Computed values

| compound | space group | case | theory | remark | mean electron effective mass [m_e] |
|---|---|---|---|---|---|
| C32H22Br2O2 | P-1 | at 2 gigapascals | TASK | doubtful | 4.90 |
| C7H7ClO4 | P-1 | - | rVV10 | doubtful | 6.73 |
| CdNi2Br6 | P-31m | - | HLE16 | doubtful | 2.24 |
| TiSn3SSe7 | P3m1 | - | r²SCAN+D3(BJ) | - | 0.75 |
| BaCuPO4 | I-4 | - | LAK | - | 0.52 |
| BaHfP2O8 | P-3m1 | - | PBEsol | - | 0.68 |
| NiCu2Mn2O6 | R3 | - | r2SCAN | - | 1.24 |
| Li8SnGeO8 | Amm2 | +1.5% shear strain between [010] and [001] | mBJ | - | 0.78 |
| Be2HgZn2Se5 | R3m | +1.5% strain along [11-20], no Poisson relaxation | r2SCAN | - | 0.15 |
| Cd5HgS3Te3 | Cm | (001)-plane biaxial strain: +0.8% | PBEsol | doubtful: the gap is so narrow that the bands may be inverted | 0.05 |
| ZnInAsTe | R3m | - | LDA | doubtful: the gap is so narrow that the bands may be inverted | 0.03 |
| Mg2SnZnO4 | P2/m | at 4 gigapascals | r2SCAN | - | 0.45 |